Task: estimate the r2SCAN+rVV10 result for Cd2GeTe4 (#82).
Answer: total magnetic moment per atom 0.00 μ_B/atom